Calculated properties

When tetragonal SnRh4ZrMg2 (P4/mmm, #123) is calculated with r2SCAN, the real part of the relative permittivity at 633 nm is 4.8 and the imaginary part of the relative permittivity at 633 nm is 21.
We ran r2SCAN on TaPt2Cu (Pmmn) and found that its real part of the relative permittivity at 633 nm is 9.3 and its imaginary part of the relative permittivity at 633 nm is 25.
We ran r2SCAN on hexagonal Al3Ba4Ge5 (P-6m2, #187) and found that its real part of the relative permittivity at 633 nm is 8.2 and its imaginary part of the relative permittivity at 633 nm is 12.
When PtAgZn4 (C2/m) is calculated with r2SCAN, the real part of the relative permittivity at 633 nm is -11 and the imaginary part of the relative permittivity at 633 nm is 15.
When trigonal Ga2In2Ba3Ge4 (P-3m1, #164) is calculated with r2SCAN, the real part of the relative permittivity at 633 nm is 8.1 and the imaginary part of the relative permittivity at 633 nm is 15.
We ran r²SCAN+rVV10 on monoclinic Ir2La6Se3S (C2/m, #12) and found that its real part of the relative permittivity at 633 nm is 5.5 and its imaginary part of the relative permittivity at 633 nm is 2.8.
We ran r2SCAN on rhombohedral CuBaGe2 (R-3m, #166) and found that its real part of the relative permittivity at 633 nm is 2.1 and its imaginary part of the relative permittivity at 633 nm is 17.
We ran r2SCAN on trigonal Bi2Hf4AsP (P-3m1, #164) and found that its real part of the relative permittivity at 633 nm is 5.4 and its imaginary part of the relative permittivity at 633 nm is 15.
We ran r2SCAN on Mo3RuBe8 (P3m1) and found that its real part of the relative permittivity at 633 nm is 0.84 and its imaginary part of the relative permittivity at 633 nm is 26.
When cubic InY3 (Pm-3m, #221) is calculated with r2SCAN, the real part of the relative permittivity at 633 nm is -8.6 and the imaginary part of the relative permittivity at 633 nm is 13.
When tetragonal PdRu2Lu3 (P4/mmm, #123) is calculated with r2SCAN, the real part of the relative permittivity at 633 nm is -4.3 and the imaginary part of the relative permittivity at 633 nm is 13.
When monoclinic PtPd4Ti (C2/m, #12) is calculated with r2SCAN, the real part of the relative permittivity at 633 nm is -6.7 and the imaginary part of the relative permittivity at 633 nm is 37.